Calculated properties

With LAK, we obtain for Y2ZrP3 [P-3m1, No. 164] (remark: doubtful: it includes the strain energy of another functional's geometry) a formation energy from the elements of -1.7 eV/atom.
Calculations on ScAg4Sn [F-43m, No. 216] with SevenNet-0 (machine-learned potential) yield a formation energy from the elements of -0.2 eV/atom.
With SevenNet-0+D3(BJ) (machine-learned potential), we obtain for ordered Cd0.6Zn0.4Se [Imm2, No. 44] a formation energy from the elements of -0.6 eV/atom.
Calculations on ScNbO4 [P-4m2, No. 115] with HSE06 yield a formation energy from the elements of -3.1 eV/atom.
With MACE-MPA-0 (machine-learned potential), we obtain for BaPdO3 [P63/mmc, No. 194] a formation energy from the elements of -1.5 eV/atom.
With PBEsol, we obtain for Mn5Co6Ga [Cmmm, No. 65] a formation energy from the elements of -0.1 eV/atom.
Calculations on ZnIn2PbAs4 [I-42m] with r²SCAN yield a formation energy from the elements of -0.3 eV/atom.
Calculations on TiPt2Ni [I4/mmm, No. 139] with PET-OMat-S (machine-learned potential) yield a formation energy from the elements of -0.8 eV/atom.
Calculations on Ag2ZnSiS2Te2 [C2, No. 5] with rSCAN (remark: doubtful: it includes the strain energy of another functional's geometry) yield a formation energy from the elements of -0.4 eV/atom.
Calculations on ordered MgIn1.5Ga0.5O4 [R-3m, No. 166] with AM05 (remark: doubtful: it includes the strain energy of another functional's geometry) yield a formation energy from the elements of -1.9 eV/atom.
With optPBE-vdW, we obtain for Be2SnPbSb4 [I-4, No. 82] a formation energy from the elements of 0.1 eV/atom.
Calculations on Mg4Zn4S7Se [P3m1] with AM05 (remark: doubtful: it includes the strain energy of another functional's geometry) yield a formation energy from the elements of -1.0 eV/atom.
With PBEsol, we obtain for AlLuO3 [R-3c, No. 167] a formation energy from the elements of -3.1 eV/atom.
With PBEsol, we obtain for Ir3CuAl6 [P3m1, No. 156] a formation energy from the elements of -0.6 eV/atom.
Calculations on CuAgGaBO4 [I-4] with SevenNet-l3i5 (machine-learned potential) yield a formation energy from the elements of -1.3 eV/atom.
With r²SCAN, we obtain for Zr4HfCrN6 [C2/m, No. 12] a formation energy from the elements of -1.5 eV/atom.
Calculations on LiNa2VSe4 [I-42m, No. 121] with r²SCAN yield a formation energy from the elements of -1.0 eV/atom.
With PET-OMAD-S (machine-learned potential), we obtain for Zr3HfSe2Te6 [P2/m] (remark: doubtful: it includes the strain energy of another functional's geometry) a formation energy from the elements of -1.0 eV/atom.
Calculations on Hf5AlC2 [P-6m2, No. 187] with optB88-vdW (remark: doubtful: it includes the strain energy of another functional's geometry) yield a formation energy from the elements of -0.7 eV/atom.
Calculations on c-Zr3N4 with r²SCAN yield a formation energy from the elements of -1.8 eV/atom.
Calculations on Ge2SnSSe2 [C2, No. 5] (C2 chemical order, 56% hetero-pairs) with PBEsol (remark: doubtful: it relaxed to a cell whose proportions differ from the given one's by over 8%) yield a formation energy from the elements of -0.3 eV/atom.
Calculations on MgCd2Zn4Te7 [R3m, No. 160] with PBEsol yield a formation energy from the elements of -0.4 eV/atom.
With SevenNet-l3i5 (machine-learned potential), we obtain for ZrPt8 [I4/mmm, No. 139] a formation energy from the elements of -0.5 eV/atom.
With r²SCAN, we obtain for YLuCu4O8 [I-4] a formation energy from the elements of -1.9 eV/atom.
Calculations on KTaO2 [P63/mmc, No. 194] with PBEsol yield a formation energy from the elements of -2.2 eV/atom.
Calculations on RhNiAgIr3 [Amm2, No. 38] with PBEsol yield a formation energy from the elements of 0.4 eV/atom.
With PET-OMat-S (machine-learned potential), we obtain for Mn2B2Ga [Cmmm, No. 65] a formation energy from the elements of -0.3 eV/atom.
Calculations on ZnSn2O3 [P4mm] with MACE-MPA-0 (machine-learned potential) (remark: doubtful: it includes the strain energy of another functional's geometry) yield a formation energy from the elements of -1.3 eV/atom.
Calculations on Nb7C2N5 [Immm, No. 71] (Immm chemical order, 48% hetero-pairs) with r²SCAN yield a formation energy from the elements of -1.0 eV/atom.
With OFR2, we obtain for Al5N3PSb [R3m, No. 160] (remark: doubtful: it includes the strain energy of another functional's geometry) a formation energy from the elements of -0.8 eV/atom.
Calculations on GeH4 [I-43m] with rev-vdW-DF2 yield a formation energy from the elements of 0.1 eV/atom.
Calculations on Ti2Rh2Co2ZnAl [Imma, No. 74] with PBEsol yield a formation energy from the elements of -0.7 eV/atom.